First-principles data

We ran PET-MAD-S 1.6 (machine-learned potential) on PdAuSn6Bi2 (space group P2) (-2.4% biaxial strain in the (100) plane) and found that its atomic volume is 25.7 A^3/atom.
When IrNi3Ge2Si2 (space group Pm) (+1.5% biaxial strain in the (100) plane) is calculated with GGA-PBE, the theoretical band gap is 0.00 eV.
When IrCo2 (space group P3m1) (-1% uniaxial strain along [1-100]) is calculated with GGA-PBE, the mean transverse normal strain is 0.269 %.
We ran optB88-vdW on orthorhombic ordered MoS₀.₅Te₁.₅ (space group Imm2) (biaxial ε∥ = +1%, (010) plane) and found that its energy relative to the unstrained structure is 2.522 meV per atom and its average of the two in-plane principal stresses (tension taken as positive) is 1.566 GPa.
When cubic perovskite yttrium monoaluminate (space group Pm3̄m) is calculated with GGA-PBE, the elastic stiffness c44 is 146.6 GPa.
When cubic Cs₂TiCl₆ (cesium titanium(IV) chloride) (space group Fm3̄m) (under an applied pressure of 4.5 GPa) is calculated with GGA-PBEsol, the lowest ω_opt(Γ) (< 0 if imaginary) is 71.45 1/cm.
We ran r²SCAN on tetragonal yttrium scandium aluminum oxide (YScAl₂O₆) (space group I4̄2m) and found that its directional harmonic mean hole mass ⟨1/mh*⟩⁻¹ is 1.108 m0.
When BaSrNb2O6 (space group P4/mmm) is calculated with PBE+rVV10L (remark: doubtful), the average DOS within approximately ±0.2 eV of the Fermi level is 0.256 states/eV per atom.
When an ultrathin sheet of PtSSe is calculated with RPBE, the theoretical band gap is 1.44 eV.
We ran PET-OMat-S+D3(BJ) (machine-learned potential) on rhombohedral ordered Ga₀.₅Al₀.₅Sb (space group R3m) and found that its elastic stiffness c44 is 25.48 GPa, its Hill-averaged Poisson ratio is 0.257, its Vickers hardness (empirical model) is 4.416 GPa, its longitudinal sound velocity vl (polycrystalline) is 4.282 km/s, its S-wave velocity of the polycrystalline material is 2.450 km/s and its ΘD (elastic) is 263.8 K. Experimentally, Ga0.5Al0.5Sb (alloy, F-43m) has a Knoop hardness of 3.29 GPa (polycrystal).
When As2GaN3 (space group P3m1) is calculated with r²SCAN (remark: without LO-TO splitting), the highest optical phonon frequency at Γ is 836 1/cm.
When rhombohedral lead zinc sulfide (PbZn₄S₅) (space group R3m) is calculated with SevenNet-0 (machine-learned potential) (remark: without LO-TO splitting), the highest optical phonon frequency at Γ is 314 1/cm.
We ran vdW-DF-cx on 4H-metallic silver (biaxial ε∥ = +2.4%, (0001) plane) (remark: doubtful) and found that its energy relative to the unstrained structure is 10.79 meV per atom.
We ran HSE on K2PtCl6-type rubidium hexachlorotitanate(IV) and found that its theoretical band gap is 3.54 eV.
When monoclinic ordered PtGe₀.₂₅Si₀.₇₅ (space group Pm) is calculated with revPBE, the formation enthalpy is -0.58 eV atom⁻¹.
We ran HSE on cubic La₂Zr₂O₇ (lanthanum zirconium oxide) (space group Fd3̄m) (uniaxially strained by +1.5% along [001]) and found that its theoretical smallest valence-to-conduction band gap at the same k-point is 5.558 eV.